DFT results

[r2SCAN+rVV10] La4PSe3 [Cmmm, orthorhombic]: spectral extent of optical hyperbolicity = 0.00 eV, interband ε2 averaged over 800–2500 nm = 8.2
[r²SCAN] Al4GaCu [C2/m, monoclinic]: spectral extent of optical hyperbolicity = 0.00 eV, interband ε2 averaged over 800–2500 nm = 70
[r²SCAN] Ga4In2Ba [Immm, orthorhombic]: spectral extent of optical hyperbolicity = 0.00 eV, interband ε2 averaged over 800–2500 nm = 32
[r²SCAN] Ti5As3N [P6_3/mcm, hexagonal]: spectral extent of optical hyperbolicity = 0.00 eV, interband ε2 averaged over 800–2500 nm = 41
[r²SCAN] ZnRuY [Imma, orthorhombic]: spectral extent of optical hyperbolicity = 0.00 eV, interband ε2 averaged over 800–2500 nm = 36
[r²SCAN] Pt3MgSr2As4 [P-4m2, tetragonal]: spectral extent of optical hyperbolicity = 0.00 eV, interband ε2 averaged over 800–2500 nm = 27
[r²SCAN] Rh6Mg5La [Cmmm, orthorhombic]: spectral extent of optical hyperbolicity = 0.00 eV, interband ε2 averaged over 800–2500 nm = 40
[r²SCAN] Rh3Fe4 [I4/mmm, tetragonal]: spectral extent of optical hyperbolicity = 0.00 eV, interband ε2 averaged over 800–2500 nm = 40
[r²SCAN] Zn2PdMg3Y3 [P-62m, hexagonal]: spectral extent of optical hyperbolicity = 0.00 eV, interband ε2 averaged over 800–2500 nm = 32
[r²SCAN] BiIn5Ca2 [Pbam, orthorhombic]: spectral extent of optical hyperbolicity = 0.00 eV, interband ε2 averaged over 800–2500 nm = 57
[r²SCAN] Ga2RhNiY [I-4m2, tetragonal]: spectral extent of optical hyperbolicity = 0.00 eV, interband ε2 averaged over 800–2500 nm = 33
[r²SCAN] CuCoGe [P4/nmm, tetragonal]: spectral extent of optical hyperbolicity = 0.00 eV, interband ε2 averaged over 800–2500 nm = 40
[r²SCAN] Zn6Cu5Pt [Immm, orthorhombic]: spectral extent of optical hyperbolicity = 0.00 eV, interband ε2 averaged over 800–2500 nm = 40
[r²SCAN] Y2Pd3PtGa4 [P-4m2]: spectral extent of optical hyperbolicity = 0.00 eV, interband ε2 averaged over 800–2500 nm = 43
[r²SCAN] AgMg4Ca [Pmma, orthorhombic]: spectral extent of optical hyperbolicity = 0.00 eV, interband ε2 averaged over 800–2500 nm = 38
[r²SCAN] Ba2Ag3In5 [P-4m2]: spectral extent of optical hyperbolicity = 0.00 eV, interband ε2 averaged over 800–2500 nm = 33